reaction Ti(N(CH3)2)Cl2* → TiCl2* + N(CH3)2* on Si-terminated C49-TiSi2(021) (axes a < c < b)
functional: harmonic transition-state theory on RPBE//rev-vdW-DF2
log₁₀ of the forward rate constant k_f (s⁻¹) at 200 °C: 9.1
log₁₀ of the forward rate constant k_f (s⁻¹) at 300 °C: 9.7
log₁₀ of the forward rate constant k_f (s⁻¹) at 400 °C: 10.1
log10(k_rev/s⁻¹) at 300 °C, per site at unit coverages: 9.5

4H-SiC (P63mc), vanadium (V, which isn't a vacancy) on Si's site next to a vacancy of C, 4H polytype, charge -2, spin 1/2, on the hexagonal site of C and the quasi-cubic site of Si, about Cs symmetry, nucleus: Si with 3 C at 1.91 to 1.92 Å and 1 V at 2.49 Å, 2.49 Å from the atom with the most spin
functional: hybrid DFT (HSE06)
integrated spin magnetization in the atom's Voronoi volume: -0.069 electrons
atomic s spin population ρ_s (PAW sphere): -0.015 electrons
p contribution to the site's PAW-sphere spin magnetisation: -0.033 electrons
atomic d spin population ρ_d (PAW sphere): 0.002 electrons

SiH₂ adsorbed on Si-terminated IrSi(011) (axes b < a < c) precovered with 15.3 Si per nm², simulation cell of 1.57 nm² in the surface plane
functional: RPBE//rev-vdW-DF2
remark: the same calculation in rev-vdW-DF2 missed its lab check on clean surfaces; the surface itself rearranges; the layer is metastable
E_form using SiH₄ gas and H₂ gas as references: -0.37 eV

wurtzite AlN, beryllium atom occupying an aluminum lattice site complexed with a germanium atom occupying an aluminum lattice site, charge -1, spin 1/2, about Cs symmetry, nucleus: N with 3 Al at 1.86 to 1.89 Å and 1 Ge at 2.00 Å, 2.0 Å from the atom with the most spin, mean of 2 alike
functional: r²SCAN on HSE06 geometries
remark: this charge is never the stable one; in a test radical the isotropic part was over 25% off the all-electron value
¹⁴N Fermi contact hyperfine constant: 81.8 MHz
dipolar hyperfine coupling T of ¹⁴N (A∥ = A_iso + 2T): 6.18 MHz

bare Al(111), ordered monolayer of the phosphonic acid C6H7O3P (R-PO(OH)2 → RPO3* + H2, R = phenyl), 4.84 molecules per nm², 2 per cell
functional: rev-vdW-DF2
remark: not checked against measurements
bare-surface work function Φ_0: 4.26 eV

amorphous ZrSiO4, reaction Si-O + H2 → Si-H + H-O of one molecule with one Si-O bond, at one 1.67 Å bond picked as typical, with the attacked Si bonded to 4 O, and the leaving O to 1 Si and 2 Zr at angles of 126° and 129° to the bond
functional: r²SCAN+rVV10
remark: not checked against measurements; a learned potential made the glass; the search is unsure in glasses with a metal
E(pre-reaction complex) − E(empty glass) − E(free molecule): 0.12 eV

aqueous oxidation of the Si-Si bond of SiH-Si at a corner of a ten-atom cage cut from silicon and capped with H, as on a (111) face (a cluster model of silicon) by peracetic acid with HF, multi-step oxidation pathway, 3 extra explicit waters, 1 mol L⁻¹ pre-associated etchant
functional: ωB97M-V/SMD//B3LYP-D4
remark: this method missed its lab check
complexation free energy at 25 °C (reactant complex minus separated reactants): 22.5 kJ mol⁻¹
ΔG of the adduct intermediate with respect to the separate reactants at 25 °C: 106.3 kJ mol⁻¹
free energy of the second transition state (Si–O bond forming, Si–Si and O–O bonds breaking, hydrogen transfer) with respect to the isolated reactants at 25 °C: 117.5 kJ mol⁻¹
relative Gibbs energy of the post-reaction complex (25 °C, separated reactants as zero): -444.0 kJ mol⁻¹

the first transition state in the aqueous cleavage of the Al-N bond of Al(OH)2(H2O)-NHAl(OH)2(H2O) (a cluster model of AlN) by oxalic acid, 3 further explicit waters, etchant at 1 mol/L, a path on which the metal first binds the new group; at this point: Al-O forms
functional: B3LYP-D4/C-PCM
Al(central)–N(leaving) bond length: 1.910 Å
imaginary-mode frequency ν_i (magnitude): 92 1/cm
length of the forming Al–O bond: 2.363 Å
angle between the incoming and leaving groups at the reaction center: 80 degrees

first intermediate in the aqueous cleavage of the Ti-N bond of TiF3-NH2 (a cluster model of the oxidised surface of a nitride of Ti) by H2O2 (keeping its O-O bond), 3 further explicit waters, etchant at 1 mol/L, a path on which the metal first binds the new group; at this point: with the bond whole and a new group other than water on the metal
functional: ωB97M-V/SMD//B3LYP-D4
Wiberg bond order (WBO) of the titanium–nitrogen bond to the leaving group: 0.35
partial charge on the central Ti from IAO population analysis: 1.57 e
IAO charge on the leaving N: -0.79 e

amorphous 4:1:1 indium-gallium-zinc oxide, In atom (with a share of the trapped electrons; neighbours O at 2.17, 2.19, 2.19 and 2.27 Å; nearest metal In at 2.99 Å; 1.89 Å from the defect) at an O vacancy with one H 2.9 Å away (charge -1; as H on metal; the missing O was bonded to 3 In and 1 Zn; the metals nearest to the vacant site are In at 1.9 Å, In at 2.1 Å, Zn at 2.2 Å, In at 2.2 Å and In at 3.6 Å)
functional: HSE06 ΔSCF on r²SCAN geometries
remark: not checked against measurements; a learned potential made the glass; it may ionize in a larger cell; metals trap two of the electrons, and in HSE06 such forms are almost never as stable as charge +1; without the cell's charged background, about 0.2 eV higher per unit of positive charge
In 3d BE shift vs. mean In BE of the defect-free film: -0.68 eV

baddeleyite-type HfO₂, lanthanum atom occupying a hafnium lattice site complexed with a tin atom occupying a hafnium lattice site, charge 0, spin 1/2, about C1 symmetry, nucleus: La with 7 O at 2.23 to 2.48 Å, part of the defect, 4.45 Å from the atom with the most spin
functional: r²SCAN on HSE06 geometries
integrated spin magnetization in the atom's Voronoi volume: 0.016 electrons

bare Au(111), ordered monolayer of the phosphonic acid C11H26NO3P (R-PO(OH)2 → RPO3H* + ½ H2, R = 11-aminoundecyl), 3.92 molecules per nm², 2 per cell
functional: r²SCAN+rVV10 on rev-vdW-DF2 geometries
remark: this kind of calculation missed its lab check; such changes were mostly too negative; without the herringbone reconstruction
work function shift ΔΦ on coating: -1.66 eV

layered hexagonal AlN co-doped with 12.5 cat% Mg and 4.17 cat% W, held flat, zero stress, one Al₄₀Mg₆W₂N₄₈ special quasirandom structure (SQS)
functional: r²SCAN+rVV10
CN_eff(Al): 4.5
average bond distance of Al to its bonded neighbors: 1.946 Å
CN_eff(Mg): 4.8
average bond distance of Mg to its bonded neighbors: 2.074 Å
CN_eff(W): 4.6
average bond distance of W to its bonded neighbors: 1.930 Å

nitrogen-containing GeO₂ on the (001) surface of germanium, Ge atom (bonded to 3 Ge at 2.53 to 2.64 Å; 0.0 Å from the defect's centre; 0.5 Å into the Ge from the interface) at a Ge dangling bond (backed by three Ge) (charge -1; 0.5 Å into the Ge from the interface) in a stack
functional: r²SCAN ΔSCF on HSE06 geometries
remark: atoms' shifts narrowly missed their lab check; one small model of the interface
defect-induced shift in the Ge 2p binding energy of the same atom: -0.96 eV

non-crystalline Ga₂O₃, Ga atom (with a share of the trapped electrons; neighbours O at 1.84, 1.88 and 1.95 Å; nearest metal Ga at 2.42 Å; 2.97 Å from the defect) at interstitial H (charge -1; as a hydroxyl; nearest metals Ga at 2.4 Å, Ga at 2.5 Å, Ga at 2.8 Å, Ga at 3.0 Å and Ga at 3.0 Å)
functional: DFT (r2SCAN)
remark: such values missed their lab check; a learned potential made the glass; metals trap two of the electrons; includes a lasting rearrangement of the glass
⁷¹Ga QCC (C_Q): -24.4 MHz
quadrupole asymmetry parameter η: 0.66

amorphous indium-zinc oxide (5:1 In:Zn), In atom (bonded to 5 O; 2.58 Å from the defect) at interstitial H (charge +1; as a hydroxyl; nearest metals In at 2.6 Å, In at 2.8 Å, In at 2.9 Å, In at 2.9 Å and In at 3.1 Å)
functional: DFT (r2SCAN)
remark: such values missed their lab check, which had only other elements; a learned potential made the glass
nuclear quadrupole interaction constant C_Q(¹¹⁵In): 359 MHz
quadrupole asymmetry parameter η: 0.29